Simulation summary

## tetragonal NaLaZr₂O₆ (No. 123)
MACE-MPA-0 (machine-learned potential) results
remark: without LO-TO splitting
highest-frequency Γ mode without LO–TO splitting: 772 cm⁻¹

## orthorhombic ZrNAt (No. 59)
PET-MAD-S 1.6+D3(BJ) (machine-learned potential) results
remark: without LO-TO splitting
highest-frequency Γ mode without LO–TO splitting: 643 cm⁻¹

## Nb2V2Si3 (C2/m)
MACE-MPA-0 (machine-learned potential) results
remark: without LO-TO splitting
highest-frequency Γ mode without LO–TO splitting: 335 cm⁻¹

## hexagonal Mg₃PdGa₂Al₃ (No. 189)
HSE results
remark: without LO-TO splitting
highest-frequency Γ mode without LO–TO splitting: 289 cm⁻¹

## rhombohedral In₅GaAlSb₇ (No. 160)
PET-MAD-S 1.6 (machine-learned potential) results
remark: without LO-TO splitting
highest-frequency Γ mode without LO–TO splitting: 182 cm⁻¹

## orthorhombic BeHgSi₂N₄ (No. 21)
PET-MAD-S 1.6 (machine-learned potential) results
remark: without LO-TO splitting
highest-frequency Γ mode without LO–TO splitting: 1232 cm⁻¹

## orthorhombic Mo₄Pd₃Pt (No. 42)
MACE-MPA-0 (machine-learned potential) results
remark: without LO-TO splitting
highest-frequency Γ mode without LO–TO splitting: 214 cm⁻¹

## cubic Y₃FeSn (No. 221)
PET-OMat-S (machine-learned potential) results
remark: without LO-TO splitting
highest-frequency Γ mode without LO–TO splitting: 170 cm⁻¹

## MgIrNiGa (F-43m)
r²SCAN results
remark: without LO-TO splitting
highest-frequency Γ mode without LO–TO splitting: 339 cm⁻¹

## triclinic C₇H₁₀O₅ (No. 1), under an applied pressure of 1 GPa
rVV10 results
remark: without LO-TO splitting
highest-frequency Γ mode without LO–TO splitting: 3092 cm⁻¹

## Nb5Pt (C2/m)
GGA-PBEsol results
remark: without LO-TO splitting
highest-frequency Γ mode without LO–TO splitting: 243 cm⁻¹

## tetragonal TiLiAu (No. 107)
SevenNet-0 (machine-learned potential) results
remark: not the ground state; without LO-TO splitting
highest-frequency Γ mode without LO–TO splitting: 376 cm⁻¹

## monoclinic Pd₄CuGa (No. 12)
PET-OMAD-S (machine-learned potential) results
remark: without LO-TO splitting
highest-frequency Γ mode without LO–TO splitting: 236 cm⁻¹

## BaSrPd2Rh4In8 (P2/m)
PET-OMat-S (machine-learned potential) results
remark: without LO-TO splitting
highest-frequency Γ mode without LO–TO splitting: 181 cm⁻¹

## triclinic Cu₄ZnAl (No. 2)
PET-OMat-S (machine-learned potential) results
remark: without LO-TO splitting
highest-frequency Γ mode without LO–TO splitting: 294 cm⁻¹

## orthorhombic CrRu₃Co₂ (No. 38)
SevenNet-l3i5 (machine-learned potential) results
remark: without LO-TO splitting
highest-frequency Γ mode without LO–TO splitting: 277 cm⁻¹

## tetragonal SrLaCu₂In₁₂ (No. 139)
PET-OMAD-S (machine-learned potential) results
remark: without LO-TO splitting
highest-frequency Γ mode without LO–TO splitting: 189 cm⁻¹

## tetragonal Mn₇CuN₂ (No. 123)
MACE-MPA-0 (machine-learned potential) results
remark: without LO-TO splitting
highest-frequency Γ mode without LO–TO splitting: 624 cm⁻¹

## tetragonal Sc₃Au₂Ga (No. 123)
r²SCAN results
remark: without LO-TO splitting
highest-frequency Γ mode without LO–TO splitting: 233 cm⁻¹

## hexagonal Ba₂TlPCl₂ (No. 187), under uniaxial strain of -1.5% in the [1-100] direction
MACE-MPA-0 (machine-learned potential) results
remark: without LO-TO splitting
highest-frequency Γ mode without LO–TO splitting: 237 cm⁻¹

## MoAu2 (Immm)
EAM (force field) results
remark: without LO-TO splitting
highest-frequency Γ mode without LO–TO splitting: 142 cm⁻¹

## monoclinic C₇H₈Se (No. 4), under an applied pressure of 2 GPa
r²SCAN+D3(BJ) results
remark: without LO-TO splitting
highest-frequency Γ mode without LO–TO splitting: 3229 cm⁻¹

## tetragonal CaCoCuSi₂ (No. 119)
HSE results
remark: without LO-TO splitting
highest-frequency Γ mode without LO–TO splitting: 370 cm⁻¹

## trigonal SnCu₂Zn₃O₆ (No. 157)
MACE-MPA-0 (machine-learned potential) results
remark: without LO-TO splitting
highest-frequency Γ mode without LO–TO splitting: 528 cm⁻¹